Calculated properties

## a-InGaZnO (In:Ga:Zn = 2:1:3), O atom (bonded to 4 In; 3.87 Å from the defect) at an O vacancy holding one H (charge -1; as H on metal; the missing O was bonded to 3 In and 1 Zn; nearest metals In at 2.0 Å, Zn at 2.4 Å, In at 2.4 Å, In at 2.5 Å and Zn at 2.9 Å)
HSE06 on r2SCAN geometries results
remark: such values missed their lab check; a learned potential made the glass; metals trap two of the electrons, and in HSE06 such forms are almost never as stable as charge +1; includes a lasting rearrangement of the glass
¹⁷O NMR quadrupolar coupling parameter C_Q: -2.18 MHz

## P-4m2 InAlP₂ doped with 1.4×10^21 cm^-3 Se on P sites (6.25% substitution), non-SOC calculation, ordered alloy host at its undoped r2SCAN lattice constants, periodic neutral impurity array
TASK on r2SCAN geometries results
remark: not checked against measurements
root-mean-square matrix element for electron scattering by dopants, multiplied by the cell volume, at wavevector transfer 1.11 Å⁻¹ and 0.14 eV from the band edge: 84 eV Å³

## InGaZnO₄ in the amorphous phase, In atom (bonded to 6 O; to 5 O without the defect; 2.73 Å from the defect) at interstitial H (charge +1; as a hydroxyl; nearest metals Ga at 2.6 Å, In at 2.7 Å, In at 2.7 Å, Ga at 3.0 Å and Zn at 3.4 Å)
r²SCAN results
remark: such values missed their lab check, which had only other elements; a learned potential made the glass; includes a lasting rearrangement of the glass
quadrupole coupling constant C_Q of ¹¹⁵In: -281 MHz
ηQ: 0.81

## reaction NiCp(NO)* → Ni(NO)* + (Cp)* on Al/Ni-terminated NiAl(110) precovered with 22.4 Ni per nm², slab cell with a surface area of 0.94 nm²
RPBE//rev-vdW-DF2 results
remark: the surface itself rearranges; the layer rearranges into a higher form than its reference, and a lower one may exist; an adsorbed state may be short-lived; only an estimate, as no saddle converged
ETS − EIS, with the adsorbed reactant as initial state: 0.69 eV

## La/K co-doped perovskite CaTiO₃ (1 La_Ca + 1 K_Ca per 8 f.u.), lowest arrangement found, stress-free, space group R3, pseudocubic axes a ≤ b ≤ c
GGA-PBEsol results
remark: the same calculation in r2SCAN+rVV10 missed its lab check; the perovskite cell's tilts and polarity may come from its cation order; the cell is polar, so this may be a frozen ferroelectric's response
soft phonon frequency for polarization along a: 59 cm⁻¹
soft-mode frequency ωs in the b direction: 59 cm⁻¹
soft TO mode frequency for E ∥ c: 59 cm⁻¹
fractional soft-mode contribution to ε_ion along a: 0.56
proportion of the ionic dielectric response along b arising from the soft phonon: 0.56
fraction of the c-axis ionic permittivity due to the soft mode: 0.56

## a-InGaZnO (In:Ga:Zn = 2:3:1), O atom (bonded to 1 In and 3 Ga; 2.86 Å from the defect) at an O vacancy holding two H (charge 0; as two H on metals; the missing O was bonded to 1 In, 2 Ga and 1 Zn; nearest metals Ga at 2.0 Å, Ga at 2.2 Å, In at 2.3 Å, Zn at 2.8 Å and Ga at 3.4 Å)
LAK on r2SCAN geometries results
remark: such values missed their lab check; a learned potential made the glass
¹⁷O NMR quadrupolar coupling parameter C_Q: -2.61 MHz

## interstitial Sc impurity in hydrogenated silicon nitride dielectric (amorphous SiN:H, [H] = 20 at.%), q = +2, average of the lowest-energy sites of the cells
r²SCAN results
remark: this method missed its lab check; the glass is a bond-switching model; the guest binds to a flaw of the glass in some cells
d_min(Sc–X), X = any neighbouring atom: 2.14 Å

## tetragonal O4 Si1 Zr1 (#141), manganese incorporated on the silicon sublattice
r2SCAN with HSE06 band edges results
remark: less sure for a partly filled d or f shell; the host's gap may be too narrow; this method missed its lab check
double donor level (+2/+1) above Ev: 0.72 eV
double donor level (+2/+1) below Ec: 5.72 eV
donor level (+1/0) above Ev: 2.28 eV
donor ionization energy (+1/0): 4.17 eV
acceptor ionization energy (0/−1): 3.34 eV
acceptor level (0/−1) below Ec: 3.10 eV

## F-terminated m-HfO₂(-111) (18.3 F nm⁻²), surface Hf atom (bonded to 7 O and F; 5.5 Å below the adsorbate-free surface's top heavy atom) beside intact adsorbed InMe3, θ = 0.76 nm⁻²
r2SCAN ΔSCF on r2SCAN+rVV10 geometries results
remark: its lab check passed, but had no case like this; the surface is metastable, as it has a lower form; partly dissociated, with a bond stretched by over 18%; its calibration, in a metal, may not carry over; at best metastable, as a reacted form is lower; a bond of the surface opens; less sure for a transition metal in a compound
EB(Hf 4f7/2) (adsorbate-free surface E_vac = 0, calibrated to one experimental line): 23.85 eV

## monoclinic (P21/c) Hf0.5Zr0.5O2 with Ga on 12.5% of the cation sites and compensating vacancies on 3.12% of the O sites, clamped to the polar phase's (111) plane at +2% biaxial strain, in its own lowest orientation, one quasi-random Hf14Zr14Ga4O62 cell
r2SCAN+rVV10 results
remark: not checked against measurements; the polar phase is strongly distorted
relative energy with respect to the ferroelectric Pca2_1 film: 1.8 meV per formula unit

## gaseous nacnac, name: the neutral radical of the N,N'-dimethyl-2,4-pentanediiminato ligand
G0W0@ωB97X-D3(BJ)//ωB97X-D3(BJ) results
remark: not checked against measurements
IE of occupied level 1, numbered from the top with degenerate levels merged: 8.0 eV
IE of occupied level 2, numbered from the top with degenerate levels merged: 9.2 eV
IE of occupied level 3, numbered from the top with degenerate levels merged: 9.4 eV
IE of occupied level 4, numbered from the top with degenerate levels merged: 9.6 eV
IE of occupied level 5, numbered from the top with degenerate levels merged: 9.9 eV
IE of occupied level 6, numbered from the top with degenerate levels merged: 10.7 eV

## clean β-Ga₂O₃(010), ordered monolayer of the thiol C6H6S (R-SH → RS* + H*, R = phenyl, H* on a surface anion), areal density 1.46 nm⁻², 1-molecule supercell
rev-vdW-DF2 results
average number of bonds to the surface: 2 per molecule
average S–Ga bond length (molecule–surface): 2.40 Å

## bare rutile TiO2(110), ordered monolayer of the carboxylic acid C12H24O2 (R-COOH → RCOO* + H*, R = undecyl, H* on a surface anion)
optB88-vdW on rev-vdW-DF2 geometries results
remark: not checked against measurements; sensitive to the slab's thickness; a small difference, which magnifies errors
energy change per molecule added on taking the packing density from 2.61 to 3.49 per nm² (negative if energy is released): -2.7 eV

## MgZn7Se8 (F-43m), Cd on Zn's site, an ordered alloy, on the 4b site with 4 Se neighbours at a mean 2.47 Å, in the growth that favours it most, with chemical potentials relative to the elements of 0 eV for Cd and -0.17 eV for Zn
r2SCAN with HSE06 band edges results
remark: not checked against measurements
E_f(q = 0, EF = E_VBM): 0.07 eV
midgap formation energy: 0.07 eV

## Si(100)-(2×1) with the dangling bond of each dimer atom saturated by H, band of the O-C stretch of CH3 bonded to O (mixed with the symmetric Hf-O stretch of O bonded to C and Hf; the higher in wavenumber of 2 such; one mode per cell) at the reacting site after the step Si-H* + Hf(OMe)4 → Si-Hf(OMe)3* + MeOH, 1.2 nm² per periodic cell
r2SCAN+rVV10 results
remark: the product may have lower forms
mean bond length ⟨r⟩ of the stretching bonds: 1.399 Å
axial component of the bond's Cartesian interatomic force constant: 22.7 eV/Å²
portion of the band attributable to the stated motion: 77 %

## rhombohedral Bi3 Sb1 Te6 (#166), gold interstitial, chemically ordered alloy
r2SCAN+rVV10 with HSE06 band edges results
remark: a lower state may be missing; a charge may not be stable; a further charge may be stable; this method missed its lab check
maximum stable charge state, q_max: 1 e
minimum stable charge state: -1 e